Computed values

Q: What does DFT (PBEsol) give for HfWN2 [P-6m2] (+4.5% biaxial strain in the (0001) plane, other dimensions held)?
A: The near-Fermi-level density of states (DOS, window half-width ≈ 0.2 eV) is 0.396 states/eV per atom, the mean Fermi velocity ⟨vF⟩ is 2.977 10⁵ m/s, the strain energy per atom is 92.76 meV atom⁻¹ and the ⟨σ∥⟩ (tension positive) is 28.07 GPa.

Task: estimate the revTPSS result for delta-NbN.
Answer: near-Fermi-level density of states (DOS, window half-width ≈ 0.2 eV) 0.503 states/eV per atom, mean Fermi velocity ⟨vF⟩ 8.023 10⁵ m/s and relative energy vs. the wurtzite polymorph -300.2 meV atom⁻¹

Task: estimate the DFT (PBEsol) result for BiAuSe2 [P3m1, #156].
Answer: near-Fermi-level density of states (DOS, window half-width ≈ 0.2 eV) 0.259 states/eV per atom and mean Fermi velocity ⟨vF⟩ 4.502 10⁵ m/s

Task: estimate the vdW-DF-C09 result for V2HfO6 [C222, #21] ((100)-plane biaxial strain: -1%).
Answer: near-Fermi-level density of states (DOS, window half-width ≈ 0.2 eV) 0.256 states/eV per atom, spin polarization P close to the Fermi level 92.41 % and maximum atom-resolved spin moment 0.917 μ_B

Q: What does DFT (PBEsol) give for SnSi7 [P3m1] (-1% biaxial strain in the (0001) plane)?
A: The near-Fermi-level density of states (DOS, window half-width ≈ 0.2 eV) is 0.112 states/eV per atom, the strain energy per atom is 2.690 meV atom⁻¹ and the ⟨σ∥⟩ (tension positive) is -1.933 GPa.

Q: What does DFT (PBE) give for SnSi3C2Ge2 [Pmm2, #25]?
A: The near-Fermi-level density of states (DOS, window half-width ≈ 0.2 eV) is 0.251 states/eV per atom.

Task: estimate the DFT (PBE) result for Zr3BC2 [I4/mmm, #139] (P = 16 GPa).
Answer: near-Fermi-level density of states (DOS, window half-width ≈ 0.2 eV) 0.267 states/eV per atom

Q: What does DFT (PBE) give for WTaB2 [R-3m, #166]?
A: The near-Fermi-level density of states (DOS, window half-width ≈ 0.2 eV) is 0.349 states/eV per atom and the mean Fermi velocity ⟨vF⟩ is 5.095 10⁵ m/s.

Task: estimate the SCAN result for MnFe2Si [Fm-3m].
Answer: near-Fermi-level density of states (DOS, window half-width ≈ 0.2 eV) 0.904 states/eV per atom, mean Fermi velocity ⟨vF⟩ 1.492 10⁵ m/s, spin polarization P close to the Fermi level 99.92 % and maximum atom-resolved spin moment 2.825 μ_B

Task: estimate the revTPSS result for MnYSe3 [P63/mmc, #194] (remark: doubtful).
Answer: near-Fermi-level density of states (DOS, window half-width ≈ 0.2 eV) 0.221 states/eV per atom and spin polarization P close to the Fermi level 81.02 %

Task: estimate the LDA (VWN) result for Pt2Si [P-62m] (+3.6% uniaxial strain along [0001]).
Answer: near-Fermi-level density of states (DOS, window half-width ≈ 0.2 eV) 0.219 states/eV per atom

Q: What does DFT (PBEsol) give for W2Si3Ge [Amm2] (+2.4% biaxial strain in the (001) plane)?
A: The near-Fermi-level density of states (DOS, window half-width ≈ 0.2 eV) is 0.117 states/eV per atom, the strain energy per atom is 23.59 meV atom⁻¹ and the ⟨σ∥⟩ (tension positive) is 10.99 GPa.